First-principles data

(11-20) surface of α-AlF3, ligand transfer F* + SiHCl(CH3)2 → Cl* + SiHF(CH3)2, which hands Cl to a top Al atom (originally bonded to 5 F), A = 1.39 nm² per surface cell | RPBE//r2SCAN+rVV10 (remark: r2SCAN+rVV10 missed its lab check on barriers; a lower path may exist) | activation barrier (from the adsorbed state) 0.84 eV | transition-state energy (relative to the separated reactants) 0.70 eV | reverse barrier (from the adsorbed products) 0.48 eV